Calculated properties

clean RuAl(110), surface Ru atom (bonded to 6 Al and 4 Ru, and to C and Mg of the adsorbate; 0.2 Å above the adsorbate-free surface's top heavy atom; one of 2 alike) beside intact adsorbed MgCp2, adsorbed at a surface density of 1.00 × 10¹⁴ per cm² by r²SCAN+rVV10 (remark: partly dissociated, with a bond stretched by over 18%; at best metastable, as a reacted form is lower) → shortest Ru–Al bond length 2.59 Å, max. Ru-Al bond distance 2.75 Å, shortest Ru–Ru bond 2.75 Å, largest bonded Ru–Ru distance 3.20 Å, length of the Ru-C bond to the adsorbed species 2.30 Å, length of the Ru-Mg bond to the adsorbed species 2.71 Å